## the reactant complex of the gas-phase reaction Mo(CO)5 + Si(OH)(OSiH3)3 → MoH(OSi(OSiH3)3)(CO)5, singlet; second reactant: a molecular model of a lone silanol; surface modeled: silica
ωB97X-D3(BJ) results
S − ΣS(free reactants) at 298 K, 1 bar: -193.4 J/(mol K)
Hirshfeld fragment charge (first reactant): -0.11 e

## the reactant complex of the gas-phase reaction Hf(CH3O)(MeCp)2(CH3) + SiH3NHSiH3 → Hf(N(SiH3)2)(MeCp)2(CH3) + CH3OH, singlet; second reactant: a molecular model of an imide bridge; surface modeled: silicon nitride
ωB97X-D3(BJ) results
S − ΣS(free reactants) at 298 K, 1 bar: -175.1 J/(mol K)
Hirshfeld fragment charge (first reactant): 0.09 e

## reactant complex of the gas-phase reaction Si(CH3)3(N(CH3)2) + Si(NH2)(OSiH3)3 → Si(CH3)3(NH2) + Si(OSiH3)3(N(CH3)2), singlet; second reactant: a molecular model of an amino group on oxide; surface modeled: silicon oxynitride
ωB97X-D3(BJ) results
S − ΣS(free reactants) at 298 K, 1 bar: -185.7 J/(mol K)
Hirshfeld fragment charge (first reactant): 0.09 e

## reactant complex of the gas-phase oxidative addition RhCp(CO) + SiH2Cl2 → RhH(SiHCl2)Cp(CO), spin multiplicity 1
ωB97X-D3(BJ) results
S − ΣS(free reactants) at 298 K, 1 bar: -173.8 J/(mol K)
length of the extra rhodium-chlorine bond connecting the two reaction partners: 2.39 angstrom
Mayer bond order of the additional Rh–Cl bond between the two reactants: 0.48
Hirshfeld fragment charge (first reactant): 0.11 e

## pre-reaction complex of the gas-phase oxidative addition RuCl4 + NH3 → RuH(NH2)Cl4, spin multiplicity 1
ωB97X-D3(BJ) results
remark: a ground state's spin is unsure
S − ΣS(free reactants) at 298 K, 1 bar: -146.6 J/(mol K)

## the reactant complex of the gas-phase protolysis Al(CH3CH(CH3)O)(CH3)2 + HCOOH → Al(CH3CH(CH3)O)(HCOO)(CH3) + CH4, singlet
ωB97X-D3(BJ) results
S − ΣS(free reactants) at 298 K, 1 bar: -189.8 J/(mol K)
Hirshfeld fragment charge (first reactant): -0.23 e

## entrance-channel complex of the protolysis TiI4(g) + HN(CH3)2(g) → Ti(N(CH3)2)I3(g) + HI(g), spin multiplicity 1
ωB97X-D3(BJ) results
S − ΣS(free reactants) at 298 K, 1 bar: -159.8 J/(mol K)
Hirshfeld fragment charge (first reactant): -0.19 e

## the product complex of the gas-phase oxygen transfer Ir(MeCp) + N2O → IrO(MeCp) + N2, triplet
ωB97X-D3(BJ) results
S − ΣS(free reactants) at 298 K, 1 bar: -152.7 J/(mol K)
Ir···N separation in the shorter of the additional bonds joining the reactants: 1.98 angstrom
bond order (Mayer) of the shorter extra iridium–nitrogen bond joining the two reactants: 0.67
d(Ir–N) of the longer extra bond linking the two reactants: 3.08 angstrom
Mayer BO (Ir-N, longer additional reactant–reactant bond): 0.13
Hirshfeld fragment charge (first reactant): 0.24 e

## product complex of the gas-phase ligand exchange Co(tmeda)Cl2 + AlH3 → CoH(tmeda)Cl + AlH2Cl, quartet; tmeda: tetramethylethylenediamine
ωB97X-D3(BJ) results
S − ΣS(free reactants) at 298 K, 1 bar: -153.6 J/(mol K)
length of the extra cobalt-aluminum bond connecting the two reaction partners: 2.52 angstrom
Mayer bond order of the additional Co–Al bond between the two reactants: 0.42
length of the extra cobalt-hydrogen bond connecting the two reaction partners: 1.87 angstrom
Mayer bond order of the additional Co–H bond between the two reactants: 0.28
Hirshfeld fragment charge (first reactant): 0.08 e

## product complex of the gas-phase ligand exchange SiH2Cl2 + Al(N(CH3)2)3 → SiH2ClN(CH3)2 + Al(N(CH3)2)2Cl, spin multiplicity 1
ωB97X-D3(BJ) results
S − ΣS(free reactants) at 298 K, 1 bar: -200.8 J/(mol K)
length of the extra silicon-nitrogen bond connecting the two reaction partners: 2.05 angstrom
Mayer bond order of the additional Si–N bond between the two reactants: 0.53
Hirshfeld fragment charge (first reactant): -0.31 e

## the reactant complex of the gas-phase abstraction In(CH3)3 + Cl → In(CH2)(CH3)2 + HCl, doublet
ωB97X-D3(BJ) results
S − ΣS(free reactants) at 298 K, 1 bar: -93.6 J/(mol K)
length of the extra indium-chlorine bond connecting the two reaction partners: 2.37 angstrom
Mayer bond order of the additional In–Cl bond between the two reactants: 0.90
Hirshfeld fragment charge (first reactant): 0.35 e
α minus β electron population on the first reactant's atoms: 0.98

## product complex for the gas-phase ligand-exchange reaction SiF4 + AlH3 → SiHF3 + AlH2F, spin multiplicity 1
ωB97X-D3(BJ) results
S − ΣS(free reactants) at 298 K, 1 bar: -112.7 J/(mol K)
length of the extra fluorine-aluminum bond connecting the two reaction partners: 2.04 angstrom
Mayer bond order of the additional F–Al bond between the two reactants: 0.30
Hirshfeld fragment charge (first reactant): -0.11 e

## reactant complex of the gas-phase protolysis Rh(Me-amd)(CO)2 + HCOOH → Rh(HCOO)(CO)2 + HMe-amd, singlet; HMe-amd: N,N'-dimethylacetamidine, Me-amd: N,N'-dimethylacetamidinate
ωB97X-D3(BJ) results
S − ΣS(free reactants) at 298 K, 1 bar: -165.5 J/(mol K)
Hirshfeld fragment charge (first reactant): 0.11 e

## TiF4···N2H4 precursor complex on the gas-phase protolysis pathway to Ti(NH2NH)F3 + HF, spin multiplicity 1
ωB97X-D3(BJ) results
S − ΣS(free reactants) at 298 K, 1 bar: -140.6 J/(mol K)
Hirshfeld fragment charge (first reactant): -0.24 e

## pre-reaction complex of the gas-phase ligand exchange MoOCl3 + SiH2I2 → MoOCl2I + SiH2ClI, total electron spin 1/2
ωB97X-D3(BJ) results
S − ΣS(free reactants) at 298 K, 1 bar: -179.3 J/(mol K)
Hirshfeld fragment charge (first reactant): -0.24 e
α minus β electron population on the first reactant's atoms: 0.99

## reactant complex of the gas-phase reaction Ru(cyclo[CHCHCHCHN])(EtCp) + C6H5OH → Ru(OC6H5)(EtCp) + cyclo[CHCHCHCHNH], singlet; second reactant: a molecular model of a phenolic hydroxyl; surface modeled: an oxidised carbon mask, or a resist
ωB97X-D3(BJ) results
S − ΣS(free reactants) at 298 K, 1 bar: -184.5 J/(mol K)
Hirshfeld fragment charge (first reactant): 0.10 e

## the reactant complex of the gas-phase protolysis SiHCl3 + HN(CH3)2 → SiHCl2N(CH3)2 + HCl, singlet
ωB97X-D3(BJ) results
S − ΣS(free reactants) at 298 K, 1 bar: -165.1 J/(mol K)
Hirshfeld fragment charge (first reactant): -0.25 e

## reactant complex of the gas-phase ligand exchange Ni(CH2CHCH2)Cp + Al(CH3)3 → Ni(CH3)Cp + Al(CH2CHCH2)(CH3)2, spin multiplicity 1
ωB97X-D3(BJ) results
S − ΣS(free reactants) at 298 K, 1 bar: -180.3 J/(mol K)
Hirshfeld fragment charge (first reactant): 0.19 e

## reactant complex of the gas-phase oxidative addition Rh(acac) + HI → RhH(acac)I, triplet; acac: acetylacetonate
ωB97X-D3(BJ) results
remark: a ground state's spin is unsure
S − ΣS(free reactants) at 298 K, 1 bar: -131.0 J/(mol K)

## product complex of the gas-phase ligand exchange Cu(iPr-amd) + Al(CH3)2Cl → CuCl + Al(iPr-amd)(CH3)2, singlet; iPr-amd: N,N'-diisopropylacetamidinate
ωB97X-D3(BJ) results
S − ΣS(free reactants) at 298 K, 1 bar: -206.8 J/(mol K)
length of the extra copper-aluminum bond connecting the two reaction partners: 2.58 angstrom
Mayer bond order of the additional Cu–Al bond between the two reactants: 0.20
length of the extra copper-carbon bond connecting the two reaction partners: 2.06 angstrom
Mayer bond order of the additional Cu–C bond between the two reactants: 0.54
length of the extra copper-hydrogen bond connecting the two reaction partners: 1.93 angstrom

## pre-reaction complex of the gas-phase ligand exchange InF3 + Si2H6 → InHF2 + SiH3SiH2F, spin multiplicity 1
ωB97X-D3(BJ) results
S − ΣS(free reactants) at 298 K, 1 bar: -133.9 J/(mol K)
length of the extra indium-silicon bond connecting the two reaction partners: 3.10 angstrom
Mayer bond order of the additional In–Si bond between the two reactants: 0.15
Hirshfeld fragment charge (first reactant): -0.17 e

## entrance-channel complex of the protolysis TiCl4(g) + CH3CH(CH3)OH(g) → Ti(CH3CH(CH3)O)Cl3(g) + HCl(g), spin multiplicity 1
ωB97X-D3(BJ) results
S − ΣS(free reactants) at 298 K, 1 bar: -161.5 J/(mol K)
Hirshfeld fragment charge (first reactant): -0.23 e

## the reactant complex of the gas-phase reaction SiCl3(CH2CH2CH3) + Si(OSiH3)3 → SiCl2(CH2CH2CH3) + SiCl(OSiH3)3, doublet; second reactant: a molecular model of an E′ centre, which is a threefold Si with an unpaired electron; surface modeled: silica
ωB97X-D3(BJ) results
S − ΣS(free reactants) at 298 K, 1 bar: -201.2 J/(mol K)
Hirshfeld fragment charge (first reactant): 0.11 e
α minus β electron population on the first reactant's atoms: 0.00

## the reactant complex of the gas-phase ligand exchange Rh(CH2CHCH2)(CO)2 + AlH3 → RhH(CO)2 + AlH2(CH2CHCH2), singlet
ωB97X-D3(BJ) results
S − ΣS(free reactants) at 298 K, 1 bar: -148.0 J/(mol K)
length of the extra rhodium-aluminum bond connecting the two reaction partners: 2.59 angstrom
Mayer bond order of the additional Rh–Al bond between the two reactants: 0.42
Hirshfeld fragment charge (first reactant): 0.35 e

## pre-reactive complex in the gas-phase reaction of Si(OCH3)3(CH2CH2CH3) with SiH3NHSiH3 to form Si(OCH3)2(N(SiH3)2)(CH2CH2CH3) and CH3OH, singlet; second reactant: a molecular model of an imide bridge; surface modeled: silicon nitride
ωB97X-D3(BJ) results
S − ΣS(free reactants) at 298 K, 1 bar: -173.7 J/(mol K)
Hirshfeld fragment charge (first reactant): 0.10 e

## reactant complex (RC) of Mo(CO)5 + C6H5OH → MoH(OC6H5)(CO)5 (gas phase), singlet; second reactant: a molecular model of a phenolic hydroxyl; surface modeled: an oxidised carbon mask, or a resist
ωB97X-D3(BJ) results
S − ΣS(free reactants) at 298 K, 1 bar: -169.4 J/(mol K)
Mo···C separation in the shorter of the additional bonds joining the reactants: 2.65 angstrom
bond order (Mayer) of the shorter extra molybdenum–carbon bond joining the two reactants: 0.24
d(Mo–C) of the longer extra bond linking the two reactants: 2.76 angstrom
Mayer BO (Mo-C, longer additional reactant–reactant bond): 0.18
Hirshfeld fragment charge (first reactant): -0.14 e

## pre-reaction complex for the gas-phase abstraction reaction TaF5 + CH3 → TaF4 + CH3F, total electron spin 1/2
ωB97X-D3(BJ) results
S − ΣS(free reactants) at 298 K, 1 bar: -121.0 J/(mol K)
length of the extra tantalum-carbon bond connecting the two reaction partners: 2.74 angstrom
Mayer bond order of the additional Ta–C bond between the two reactants: 0.33
Hirshfeld fragment charge (first reactant): -0.17 e
α minus β electron population on the first reactant's atoms: 0.18

## pre-reaction complex of the gas-phase ligand exchange AlF3 + Al(CH3)3 → Al(CH3)F2 + Al(CH3)2F, spin multiplicity 1
ωB97X-D3(BJ) results
S − ΣS(free reactants) at 298 K, 1 bar: -137.2 J/(mol K)
Hirshfeld fragment charge (first reactant): -0.34 e

## intermediate minimum on the potential energy surface for the gas-phase ligand exchange MoO2Br2 + AlI3 → MoO2BrI + AlBrI2, in the singlet state, with the new bonds and those yet to be cleaved
ωB97X-D3(BJ) results
S − ΣS(free reactants) at 298 K, 1 bar: -169.4 J/(mol K)
Hirshfeld fragment charge (first reactant): 0.00 e

## reactant complex of the gas-phase reaction Zr(N(CH3)2)4 + cyclo[NHSiH2NHSiH2] → Zr(NHSiH2NHSiH2N(CH3)2)(N(CH3)2)3, singlet; second reactant: a molecular model of a silazane ring of two Si; surface modeled: silicon nitride
ωB97X-D3(BJ) results
remark: a structure keeps a stray imaginary mode
S − ΣS(free reactants) at 298 K, 1 bar: -210.1 J/(mol K)

## gas-phase complex formed between MoOCl4 and BH3 prior to the addition step that gives MoH(BH2O)Cl4, spin multiplicity 1
ωB97X-D3(BJ) results
S − ΣS(free reactants) at 298 K, 1 bar: -142.1 J/(mol K)
length of the extra molybdenum-boron bond connecting the two reaction partners: 2.69 angstrom
Mayer bond order of the additional Mo–B bond between the two reactants: 0.21
length of the extra chlorine-boron bond connecting the two reaction partners: 1.86 angstrom
Mayer bond order of the additional Cl–B bond between the two reactants: 0.82
Hirshfeld fragment charge (first reactant): 0.12 e

## reactant complex of the gas-phase reaction Al(CH3CH(CH3)O)(CH3)2 + cyclo[CH2SiH2CH2SiH2] → Al(CH2SiH2CH2SiH2CH3)(CH3CH(CH3)O)(CH3), singlet; second reactant: a molecular model of a carbosilane ring of two Si; surface modeled: a low-k organosilicate
ωB97X-D3(BJ) results
S − ΣS(free reactants) at 298 K, 1 bar: -189.4 J/(mol K)
length of the extra aluminum-hydrogen bond connecting the two reaction partners: 1.98 angstrom
Mayer bond order of the additional Al–H bond between the two reactants: 0.18
Hirshfeld fragment charge (first reactant): -0.10 e